Computed values

B-Ta2O5 in C2/c, In on Ta's site by r2SCAN with HSE06 band edges + a polaron self-interaction correction (remark: such peaks were too low in GaN) → photoluminescence peak energy for radiative recombination of a conduction-band electron with the defect in charge state -1 2.05 eV
InAl7N8 in Cm, interstitial P, an ordered alloy by r2SCAN with HSE06 band edges (remark: a lower state may be missing; such peaks were too low in GaN) → Eem (radiative h⁺ capture, initial charge 0) 1.57 eV